DFT results

Q: What does r²SCAN-D4//ωB97X-D3(BJ) give for gaseous HfCl3(NHtBu) (name: (tert-butylamido)trichlorohafnium) (remark: not checked against measurements)?
A: The vertical IP is 8.98 eV, the adiabatic IE is 8.55 eV, the EA_v is 0.21 eV, the adiabatic electron affinity EA_ad is 0.59 eV and the vertical electron detachment energy of the anion is 1.75 eV.

Task: estimate the HSE06 result for As on Si's site next to interstitial H in alpha-quartz SiO2 in P3221 (in its lowest form at each charge) (remark: the pair may not be bound; not checked against measurements).
Answer: trace of the relaxation volume tensor for q = -2, EF at the VBM 31.7 Å^3, relaxation volume (charge state -2, electron reservoir at the CBM) -1.9 Å^3, change in formation energy per unit tensile biaxial strain in the (001) plane for charge state -2 with the Fermi level at the valence band maximum -104 meV/%, rate of change of the formation energy with uniaxial-stress tensile strain along [100], q = -2, Fermi energy at the valence band edge, lowest value over orientations -86 meV/% and formation energy change per unit tensile strain under [100] uniaxial stress, highest value over orientations, q = -2, EF at the valence band maximum -25 meV/%

Q: What does ωB97X-D3(BJ) give for gaseous Ir(iPr-amd)(CO)2⁺ (doublet, cation of: dicarbonyl(N,N'-diisopropylacetamidinato)iridium)?
A: The zero-point energy EZP is 7.156 eV.

Q: What does scalar-relativistic r²SCAN give for a free pair of neutral lithium and indium atoms (lowest electronic state found, positive if the In end is positive)?
A: The dipole moment at a separation of 0.8 Å is -2.87 D, the dipole moment at a separation of 0.9 Å is -2.46 D, the dipole moment at a separation of 1 Å is -2.22 D, the dipole moment at a separation of 1.1 Å is -2.09 D, the dipole moment at a separation of 1.2 Å is -2.02 D and the dipole moment at a separation of 1.3 Å is -1.99 D.